Ta$_{3}$Mo$_{2}$ (R-3m) by r²SCAN => phonon contribution to the basal-plane electrical resistivity at room temperature 12.34 uOhm cm, c-axis ρ$_{e}$-ph at room temperature 13.02 uOhm cm, electron-phonon coupling strength λ 0.408, electronic MFP λ$_{e}$ (T = 300 K) 8.961 nm